First-principles data

Q: What does DFT-r2SCAN give for hcp Hf [P63/mmc]?
A: The net spin moment is 0.00 μB per atom.

Task: estimate the r2SCAN+rVV10 result for YBe₂(BO₃)₂(OH)·H₂O [P1, no. 1].
Answer: net spin moment 0.00 μB per atom

Q: What does DFT-r2SCAN give for Pb₄Sn₂SbAsO₁₃ [C2, no. 5]?
A: The net spin moment is 0.00 μB per atom.

Q: What does DFT-r2SCAN give for CsMo₃Te₃ [P6₃/m, no. 176]?
A: The net spin moment is 0.00 μB per atom.

Q: What does DFT-r2SCAN give for Mg8Ti4O7N5 [C2/m]?
A: The net spin moment is 0.00 μB per atom.

Q: What does DFT-r2SCAN give for ordered RbBr₀.₅Cl₂.₅ [P2₁/m, no. 11]?
A: The net spin moment is 0.00 μB per atom.

Q: What does DFT-r2SCAN give for Sr2HfNbO6 [C2/m] (remark: the magnetic order is undecided)?
A: The net spin moment is 0.00 μB per atom.

Task: estimate the vdW-DF3-opt2 result for HfSiTe₃ [R-3, no. 148].
Answer: net spin moment 0.00 μB per atom

Q: What does DFT-r2SCAN give for FeHfTe [F-43m]?
A: The net spin moment is 0.00 μB per atom.

Q: What does r2SCANh give for Si27As4 [I-43m]?
A: The net spin moment is 0.00 μB per atom.

Task: estimate the DFT-r2SCAN result for Ti₆SiN₄ [Cmcm, no. 63].
Answer: net spin moment 0.00 μB per atom

Q: What does DFT-HSE06 give for ZnGa₄P₄S [R3m, no. 160]?
A: The net spin moment is 0.00 μB per atom.

Task: estimate the DFT-r2SCAN result for Be₂SiS₄ [I-4, no. 82].
Answer: net spin moment 0.00 μB per atom

Q: What does DFT-r2SCAN give for SrY₂H₄O₂ [I4/mmm, no. 139]?
A: The net spin moment is 0.00 μB per atom.

Q: What does r2SCAN+rVV10 give for SnAs₂ [Pbam, no. 55]?
A: The net spin moment is 0.00 μB per atom.

Task: estimate the DFT-r2SCAN result for BiOF [Pbcm, no. 57].
Answer: net spin moment 0.00 μB per atom

Task: estimate the r2SCANh result for ZnBe4(CN2)5 [P42/mmc].
Answer: net spin moment 0.00 μB per atom

Task: estimate the DFT-r2SCAN result for Y₂Cu₃Al₅ [P4mm, no. 99].
Answer: net spin moment 0.00 μB per atom

Task: estimate the DFT-r2SCAN result for TaO₂ [I4₁/amd, no. 141].
Answer: net spin moment 0.00 μB per atom

Q: What does DFT-r2SCAN give for CaOs₃B₂ [P6/mmm, no. 191]?
A: The net spin moment is 0.00 μB per atom.

Q: What does r2SCAN+U give for K3Na3Ni4O8 [P1] (remark: the magnetic order is undecided)?
A: The net spin moment is 0.11 μB per atom.

Q: What does DFT-PBEsol give for Zr₄B₂C₂O [P-3m1, no. 164]?
A: The net spin moment is 0.00 μB per atom.

Task: estimate the DFT-r2SCAN result for SiP [C2/m].
Answer: net spin moment 0.00 μB per atom

Q: What does DFT-r2SCAN give for AlB2-type GdB₂?
A: The net spin moment is 2.47 μB per atom.

Q: What does r2SCAN+rVV10 give for Ni₂AsSe [P-6m2, no. 187]?
A: The net spin moment is 0.00 μB per atom.

Q: What does DFT-r2SCAN give for Zr₄Nb₄Ni [Cmcm, no. 63]?
A: The net spin moment is 0.00 μB per atom.

Q: What does DFT (LDA) give for Y₂AsBr₂ [R-3m, no. 166]?
A: The net spin moment is 0.00 μB per atom.

Q: What does DFT-r2SCAN give for EuTa₂WS₆ [P-6, no. 174] (remark: the magnetic order is undecided)?
A: The net spin moment is 0.70 μB per atom.

Task: estimate the DFT-r2SCAN result for Ca₂Cu₉Au [P-6m2, no. 187].
Answer: net spin moment 0.00 μB per atom

Task: estimate the DFT-r2SCAN result for Co5Be3GeSi [R3m].
Answer: net spin moment 0.00 μB per atom

Q: What does r2SCAN+rVV10 give for half-Heusler MgCuSb [F-43m]?
A: The net spin moment is 0.00 μB per atom.

Task: estimate the DFT-r2SCAN result for Sc3AlTe6 [R3].
Answer: net spin moment 0.00 μB per atom